Q: What does r²SCAN give for an O atom (bonded to 1 In, 2 Ga and 1 Zn; to 2 Ga and 1 Zn without the defect; 2.51 Å from the defect) at interstitial H (charge -1; as H on metal; nearest metals Ga at 1.6 Å, Zn at 2.4 Å, Zn at 2.4 Å, Zn at 2.8 Å and In at 3.0 Å) in amorphous InGaZnO4 of low density (5.24 g/cm³) (remark: not checked against measurements; a learned potential made the glass; usually not the lowest form at this charge; without the cell's charged background, about 0.2 eV higher per unit of positive charge; with the core hole its sign may differ)?
A: The initial-state O 1s core-level binding energy shift relative to the O average in the defect-free film is -0.27 eV and the O 1s binding energy shift in the initial-state approximation, relative to the same atom without the defect is -0.32 eV.

Q: What does r²SCAN give for an O atom (bonded to 1 In and 2 Ga; to 2 In and 1 Ga without the defect; 2.92 Å from the defect) at interstitial H (charge -1; as a hydroxyl; nearest metals Ga at 2.5 Å, In at 2.6 Å, In at 2.9 Å, Ga at 3.0 Å and In at 3.1 Å) in amorphous In-Ga mixed oxide with a molar In-to-Ga ratio of 3:1 (remark: not checked against measurements; a learned potential made the glass; metals trap two of the electrons, and in HSE06 such forms are almost never as stable as charge +1; without the cell's charged background, about 0.2 eV higher per unit of positive charge; with the core hole its sign may differ)?
A: The initial-state O 1s core-level binding energy shift relative to the O average in the defect-free film is -0.27 eV and the O 1s binding energy shift in the initial-state approximation, relative to the same atom without the defect is -0.56 eV.

Q: What does r²SCAN give for an O atom (bonded to 3 In; 2.54 Å from the defect) at an O vacancy holding two H (charge +2; as one H on metal and a hydroxyl; the missing O was bonded to 4 In; nearest metals In at 2.1 Å, In at 2.3 Å, In at 2.6 Å, In at 2.6 Å and In at 3.3 Å) in non-crystalline In–Ga–Zn oxide with [In]:[Ga]:[Zn] = 4:2:3 (remark: not checked against measurements; a learned potential made the glass; without the cell's charged background, about 0.2 eV higher per unit of positive charge; with the core hole its sign may differ)?
A: The initial-state O 1s core-level binding energy shift relative to the O average in the defect-free film is 0.25 eV and the O 1s binding energy shift in the initial-state approximation, relative to the same atom without the defect is 0.42 eV.

Task: estimate the r²SCAN result for an O atom (bonded to 1 In, 1 Ga and 2 Zn; 3.37 Å from the defect) at interstitial H (charge -1; as H on metal; nearest metals Ga at 1.7 Å, In at 2.1 Å, In at 2.4 Å, Zn at 2.8 Å and In at 3.0 Å) in amorphous In-Ga-Zn oxide (In:Ga:Zn = 1:2:1) (remark: not checked against measurements; a learned potential made the glass; usually not the lowest form at this charge; includes a lasting rearrangement of the glass; without the cell's charged background, about 0.2 eV higher per unit of positive charge; with the core hole its sign may differ).
Answer: initial-state O 1s core-level binding energy shift relative to the O average in the defect-free film -0.16 eV and O 1s binding energy shift in the initial-state approximation, relative to the same atom without the defect -0.17 eV

Q: What does r²SCAN give for an O atom (bonded to 1 In, 1 Ga and 1 Zn; 2.89 Å from the defect) at an O vacancy (charge 0; the missing O was bonded to 1 In, 1 Ga and 1 Zn; nearest metals Zn at 1.7 Å, In at 1.8 Å, Ga at 2.4 Å, Zn at 2.9 Å and In at 3.2 Å) in amorphous In-Ga-Zn oxide (In:Ga:Zn = 2:1:2) (remark: not checked against measurements; a learned potential made the glass; with the core hole its sign may differ)?
A: The initial-state O 1s core-level binding energy shift relative to the O average in the defect-free film is 0.04 eV and the O 1s binding energy shift in the initial-state approximation, relative to the same atom without the defect is 0.20 eV.

Q: What does r²SCAN give for an O atom (bonded to 3 Ga; 2.68 Å from the defect) at interstitial H (charge -1; as H on metal; nearest metals Ga at 1.5 Å, Ga at 2.9 Å, Ga at 2.9 Å, Ga at 3.0 Å and Ga at 3.0 Å) in amorphous Ga2O3 (a-Ga2O3) (remark: not checked against measurements; a learned potential made the glass; usually not the lowest form at this charge; includes a lasting rearrangement of the glass; without the cell's charged background, about 0.2 eV higher per unit of positive charge; with the core hole its sign may differ)?
A: The initial-state O 1s core-level binding energy shift relative to the O average in the defect-free film is 0.03 eV and the O 1s binding energy shift in the initial-state approximation, relative to the same atom without the defect is -0.06 eV.

Q: What does r²SCAN give for an O atom (bonded to 1 In and 4 Zn; 2.82 Å from the defect) at an O vacancy holding one H (charge -1; as H on metal; the missing O was bonded to 2 In and 2 Zn; nearest metals Zn at 1.8 Å, In at 2.0 Å, In at 2.3 Å, Zn at 2.4 Å and Zn at 3.3 Å) in amorphous In-Zn mixed oxide with a molar In-to-Zn ratio of 1:3 (remark: not checked against measurements; a learned potential made the glass; it may ionize in a larger cell; metals trap two of the electrons, and in HSE06 such forms are almost never as stable as charge +1; without the cell's charged background, about 0.2 eV higher per unit of positive charge; with the core hole its sign may differ)?
A: The initial-state O 1s core-level binding energy shift relative to the O average in the defect-free film is 0.07 eV and the O 1s binding energy shift in the initial-state approximation, relative to the same atom without the defect is -0.02 eV.

Q: What does r²SCAN give for an O atom (bonded to 4 Zn; 2.69 Å from the defect) at an O vacancy (charge 0; the missing O was bonded to 4 Zn; nearest metals Zn at 1.7 Å, Zn at 1.9 Å, Zn at 2.1 Å, Zn at 2.8 Å and Zn at 2.9 Å) in amorphous In-Zn mixed oxide with a molar In-to-Zn ratio of 1:5 (remark: not checked against measurements; a learned potential made the glass; it may ionize in a larger cell; with the core hole its sign may differ)?
A: The initial-state O 1s core-level binding energy shift relative to the O average in the defect-free film is 0.15 eV and the O 1s binding energy shift in the initial-state approximation, relative to the same atom without the defect is 0.17 eV.

Q: What does r²SCAN give for an O atom (bonded to 1 In and 2 Zn; to 2 In and 2 Zn without the defect; 2.53 Å from the defect) at interstitial H (charge -1; as H on metal; nearest metals Zn at 1.7 Å, Zn at 1.8 Å, In at 2.1 Å, Zn at 3.1 Å and Zn at 3.7 Å) in amorphous In-Zn oxide (In:Zn = 1:2) (remark: not checked against measurements; a learned potential made the glass; usually not the lowest form at this charge; without the cell's charged background, about 0.2 eV higher per unit of positive charge; with the core hole its sign may differ)?
A: The initial-state O 1s core-level binding energy shift relative to the O average in the defect-free film is -0.40 eV and the O 1s binding energy shift in the initial-state approximation, relative to the same atom without the defect is -0.77 eV.

Q: What does r²SCAN give for an O atom (of a hydroxyl; neighbours In at 2.16 Å (which has 5 O), In at 2.22 Å (6 O); H at 0.980 Å; 0.98 Å from the defect) at interstitial H (charge +1; as a hydroxyl; nearest metals Zn at 2.5 Å, In at 2.6 Å, In at 2.7 Å, In at 2.9 Å and In at 3.2 Å) in amorphous In-Ga-Zn oxide (In:Ga:Zn = 2:1:1) (remark: not checked against measurements; a learned potential made the glass; without the cell's charged background, about 0.2 eV higher per unit of positive charge; with the core hole its sign may differ)?
A: The initial-state O 1s core-level binding energy shift relative to the O average in the defect-free film is 1.10 eV and the O 1s binding energy shift in the initial-state approximation, relative to the same atom without the defect is 1.31 eV.

Q: What does r²SCAN give for an O atom (bonded to 2 In and 1 Ga; 3.07 Å from the defect) at interstitial H (charge +1; as a hydroxyl; nearest metals In at 2.4 Å, Ga at 2.5 Å, Ga at 2.6 Å, Ga at 2.8 Å and Ga at 3.0 Å) in amorphous In-Ga-Zn oxide (In:Ga:Zn = 1:4:1) (remark: not checked against measurements; a learned potential made the glass; without the cell's charged background, about 0.2 eV higher per unit of positive charge; with the core hole its sign may differ)?
A: The initial-state O 1s core-level binding energy shift relative to the O average in the defect-free film is -0.41 eV and the O 1s binding energy shift in the initial-state approximation, relative to the same atom without the defect is 0.12 eV.

Q: What does r²SCAN give for an O atom (bonded to 2 In and 1 Zn; 3.02 Å from the defect) at an O vacancy holding two H (charge +2; as one H on metal and a hydroxyl; the missing O was bonded to 4 In and 1 Zn; nearest metals Zn at 2.0 Å, In at 2.3 Å, In at 2.6 Å, In at 2.7 Å and In at 2.8 Å) in amorphous In-Zn oxide (In:Zn = 5:1) (remark: not checked against measurements; a learned potential made the glass; without the cell's charged background, about 0.2 eV higher per unit of positive charge; with the core hole its sign may differ)?
A: The initial-state O 1s core-level binding energy shift relative to the O average in the defect-free film is 0.08 eV and the O 1s binding energy shift in the initial-state approximation, relative to the same atom without the defect is 0.17 eV.